compound  space group  case  theory  remark  formation energy from the elements [eV per atom]  lab value
ordered In0.5Ga0.5As0.25P0.75  Fmm2  -  PET-OMAD-S (machine-learned potential)  -  -0.27  -
MgGaN  P4/nmm  -  PBEsol+D3(BJ)  doubtful: it includes the strain energy of another functional's geometry  -0.59  -
YSc2Al3N6  Cm  -  LDA  doubtful: it includes the strain energy of another functional's geometry  -1.92  -
Sn2SiHfO8  Pmmm  -  revTPSS  doubtful: it includes the strain energy of another functional's geometry  -2.31  -
SrPd5  P6/mmm  -  PBE  -  -0.37  -
Na2LiSb  P63mc  -  LDA  -  -0.50  -
Hf3ZrAu6In6  I-42m  -  PBE  -  -0.27  -
ScCuSi  P-62m  -  PBEsol  -  -0.73  -
Al3Si  P63/mmc  -  LDA  -  0.10  -
InZnSiN3  Cc  -  r2SCAN  doubtful  -0.68  -
InAlSb2  P3m1  -  PBEsol  -  -0.07  -
ordered BiSbSe0.5Te2.5  Pm  -  PET-OMat-S+D3(BJ) (machine-learned potential)  -  -0.19  -
CrFe4B2Si  I4/mcm  -  LDA  doubtful: it includes the strain energy of another functional's geometry  -0.42  -
NbWMo2S8  Pmm2  -  PBE+D3(BJ)  -  -1.03  -
zinc-blende InSb  F-43m  -  PET-OMat-S (machine-learned potential)  -  -0.11  formation enthalpy -29.3 kJ/mol (zincblende, 298 K)
ordered AlSb0.4As0.6  Cm  -  PET-MAD-S 1.6 (machine-learned potential)  -  -0.45  -
ordered GaTe0.5Se0.5  -  2D sheet  PET-OMAD-S+D3(BJ) (machine-learned potential)  -  -0.28  -
Ge2Sb2Te5  Cm  -  vdW-DF-cx  doubtful: it includes the strain energy of another functional's geometry  -0.08  Ge2Sb2Te5 (layered tetradymite-like, P-3m1): formation enthalpy -96.16 kJ/mol, or -0.1107 eV/atom (298 K, silver-saturated, extrapolated from 455-505 K, EMF of galvanic cells)
InGaO3  R32  -  SevenNet-0 (machine-learned potential)  -  -1.68  -
ordered As2Se1.5S1.5  -  2D sheet  PBEsol  doubtful: it includes the strain energy of another functional's geometry  -0.06  -
Zr2TaC2N  I4/mmm  -  LDA  doubtful: it includes the strain energy of another functional's geometry  -1.24  -
TaW3S8  P-6m2  -  rSCAN  doubtful: it includes the strain energy of another functional's geometry  -1.00  -
Na3LiNb4O12  R3  -  PBEsol  -  -2.61  -
Ge2BiSbS5  Cm  -  LDA  -  -0.30  -